Simulation summary

| Formula | System | Functional | Bader charge of O (one atom 1.0 Å from the defect's centre) [e] | Bader charge of O (one atom 2.1 Å from the defect's centre) [e] | Bader charge of Si (one atom 2.6 Å from the defect's centre) [e] | Bader charge of O (one atom 2.7 Å from the defect's centre) [e] | Bader charge of O (one atom 3.0 Å from the defect's centre, the lower in value of 2 sorts there) [e] | Bader charge of O (one atom 3.0 Å from the defect's centre, the higher in value of 2 sorts there) [e] |
|---|---|---|---|---|---|---|---|---|
| α-quartz silica | H-Zr pair (H_i–Zr_Si), charge +1 | r2SCAN | -1.47 | -1.41 | 3.22 | -1.42 | -1.61 | -1.41 |